PtNa₂S₂ (space group Immm) was studied in rSCAN (remark: doubtful: it includes the strain energy of another functional's geometry), where its formation energy per atom equals -1.01 eV/atom.
Within GGA-PBEsol, a neutral antimony vacancy defect (VSb) (site 2 of 2) in ordered InAs₀.₂Sb₀.₈ (space group C2/m) (30 atoms per supercell, pure elements as reference) is found to have a formation energy of 0.66 eV.
In3AlN3As (space group Pm) was studied in LDA, where its average DOS within approximately ±0.4 eV of the Fermi level equals 0.151 states/eV per atom.
Within r²SCAN+rVV10, the (1 0 0) facet of Cu₂MnMgS₄ (space group I4̄2m) (film thickness 10.6 Å) (remark: doubtful: it includes the strain energy of another functional's geometry) is found to have a surface energy per unit area of 0.87 J/m^2.
Within r²SCAN+SOC, the (11-20) surface of InAl2PSb2 (space group P3m1) (4.3 Å film) is found to have an ionization potential (IP) of 5.48 eV.
ordered Hf₁.₅Zr₁.₅Fe₄In (space group Cm) was studied in PET-OMat-S (machine-learned potential), where its shear modulus (VRH average) equals 80.92 GPa, its modulus of elasticity (Hill average) equals 206.1 GPa, its Γ-point frequency of the computational cell's topmost phonon branch equals 240.5 cm-1, its enthalpy of mixing ΔH_mix from the R3̄m end members Hf₃Fe₄In and Zr₃Fe₄In equals -6.611 meV/atom, its Poisson's ratio (Voigt–Reuss–Hill average) equals 0.274 and its longitudinal acoustic velocity (polycrystalline average) equals 5.087 km/s.
The (112̄0) facet of AlZnAsS (space group R3m) (film thickness 3.9 Å) was studied in r²SCAN, where its surface energy per unit area equals 0.54 J/m^2.
The (101̄0) facet of Zn₂Ni₂NbTi (space group P3̄m1) (film thickness 14.7 Å) was studied in r²SCAN, where its average DOS within approximately ±0.2 eV of the Fermi level equals 0.685 states/eV per atom.